First-principles data

formula & symmetry & case & theory & remark & surface formation energy [J m⁻²] & experimental value \\
\hline
tetragonal SnSe2(110) slab & I-42d & 22.3 Å slab & PW91 & doubtful: it includes the strain energy of another functional's geometry & 0.43 & - \\
t-ZrO2(100) slab & - & 9.0 Å slab & r2SCAN+rVV10 & doubtful: it includes the strain energy of another functional's geometry & 1.86 & ZrO2 (tetragonal, P42/nmc): mean surface energy 0.9 J/m² (nanostructure, surface enthalpy, nanocrystalline samples, area from XRD crystallite size, oxide melt solution calorimetry) \\
PdSeS & P21/c & (001) surface, 11.4 Å film & PBEsol & - & 0.70 & - \\
tetragonal NbW2(100) slab & I4/mmm & 8.0 Å slab & PET-MAD-S 1.6 (machine-learned potential) & - & 3.57 & - \\
Ni2GeSi & P21/m & (010) surface, 10.1 Å film & LDA & doubtful: it includes the strain energy of another functional's geometry & 2.16 & - \\
B2 FeRh & Pm-3m & (110) surface, 8.5 Å film & optB88-vdW & doubtful: it includes the strain energy of another functional's geometry & 2.20 & - \\
wurtzite InSb & P63mc & (11-20) surface, 4.7 Å film & PBEsol & - & 0.38 & - \\
hexagonal TaN(10-10) slab & P-62m & 12.0 Å slab & PBEsol & - & 3.02 & - \\